Calculated properties

According to DFT-LDA, orthorhombic chromium trioxide (Ama2) (+0.8% isotropic strain within the (010) plane) (remark: doubtful) has a hole mass (harmonic mean over directions) of 2.471 m_e.
At the GGA-PBEsol level, Ni2PAs (Amm2) (Amm2 order with 39% unlike pairs) shows a volume of 13.0 Å³/atom.